DFT results

## Fe2GaSi (P4/mmm), Co substituting for Fe, 1 in 16
GGA-PBEsol results
remark: doubtful
total spin moment per cell: 0.002 Bohr magnetons

## CaInAs (P4/nmm), (100) slab, film thickness 12.5 Å
HSE12 results
calculated VBM–CBM gap: 0.00 eV

## In₄Sn₂GaBi (P4̄m2)
LDA results
remark: doubtful: it includes the strain energy of another functional's geometry
In₆GaBi–Sn₆GaBi mixing energy (P4/mmm endmembers as reference): 2.717 meV/atom

## Ga₄AlN₂P₃ (R3m), (112̄0) slab, film thickness 5.4 Å
SCAN+rVV10 results
valence band maximum below the vacuum level: 5.50 eV

## Y₂ZrP₃ (I4/mmm), (100) slab, film thickness 3.9 Å
r2SCAN+SOC results
remark: doubtful: it includes the strain energy of another functional's geometry
surface energy σ: 1.38 J m⁻²

## namansilite (NaMnSi₂O₆), neutral vacancy on the Mn sublattice, 40-atom simulation cell
HLE16 results
total spin moment per cell: 9 Bohr magnetons
largest single-site spin moment (m_max): 3.607 Bohr magnetons

## β-NaFeO2-type lithium thioindate, (100) slab, film thickness 13.8 Å
optB88-vdW results
calculated VBM–CBM gap: 1.69 eV
measured: bulk LiInS2 (Pna21): band gap = 3.54 eV (single crystal)

## FePd₂Cu (P4/mmm), (110) slab, film thickness 5.8 Å
HSE results
largest single-site spin moment (m_max): 3.555 Bohr magnetons

## Sr₂Au₂Al (Fdd2), (100) slab, film thickness 10.8 Å
r²SCAN results
surface energy σ: 0.69 J m⁻²

## NiV₂Se₄ (C2/m)
SG4 results
calculated VBM–CBM gap: 0.00 eV

## Ge5S2Se2Te (R3m)
r²SCAN results
me*: 0.26 m₀

## Mn₅Ge₃ (Im3̄m)
GGA-PBEsol results
enthalpy of formation: -0.08 eV per atom

## Pd₈Te (I4/mmm), (110) slab, film thickness 11.7 Å
HSE results
workfunction: 4.95 eV

## BaAg₂SiS₂Te₂ (C2), (100) slab, film thickness 7.1 Å
HSE results
calculated VBM–CBM gap: 2.75 eV

## Zr₂Ti₂CrN₅ (R3m), neutral vacancy on the Zr sublattice (site 1 of 2), 40-atom simulation cell
GGA-PBEsol results
DOS within ~0.4 eV of EF: 0.335 states/eV per atom
spin polarisation in the vicinity of the Fermi level: -5.56 %
total spin moment per cell: 7.852 Bohr magnetons
largest single-site spin moment (m_max): 1.939 Bohr magnetons

## Mo₅Ir₄Rh (P4/mmm), Mo-site W (site 2 of 3), 4% W substitution
r²SCAN results
length of lattice vector a: 2.749 Å
c-axis length: 19.46 Å
doped-site bond distance d_avg, averaged over the 12 nearest neighbours: 2.754 Å
relative variation of the volume per atom: 0.003 %

## Ni2SnSb (Pbcm), (100) surface, 7.9 Å film
HSE results
remark: doubtful: it includes the strain energy of another functional's geometry
surface energy σ: 1.37 J m⁻²

## PbTe₂ (Pa3̄), (001) slab, film thickness 15.3 Å
r²SCAN results
calculated smallest valence-to-conduction band gap at the same k-point: 0.837 eV

## Rb5AgSb2 (R-3m), neutral Sb vacancy, 32-atom cell
GGA-PBEsol results
remark: doubtful: the moment doesn't fit the electron count, so bands are partly filled on this k-mesh
total spin moment per cell: 0.743 Bohr magnetons
largest single-site spin moment (m_max): 0.008 Bohr magnetons

## Ru4CoNi3 (Imm2)
GGA-PBEsol results
calculated VBM–CBM gap: 0.00 eV

## Zr₃SSe₃Te₂ (P3m1), Te-site P (site 1 of 2), substitution level 1/8
HSE12s results
DOS within ~0.4 eV of EF: 0.126 states/eV per atom

## Sc₄AgZn (P4/mmm), (110) slab, film thickness 6.9 Å
r²SCAN results
mean distance to the closest neighbouring atom: 2.840 Å
film thickness (nucleus to nucleus): 4.480 Å
separation of the closest pair of atoms: 2.785 Å

## Li6AsSb (P-6m2), (11-20) surface, 11.2 Å film
mBEEF results
valence band maximum below the vacuum level: 4.46 eV

## 1T-TiTe2 (P-3m1)
r2SCAN-L results
DOS within ~0.4 eV of EF: 0.524 states/eV per atom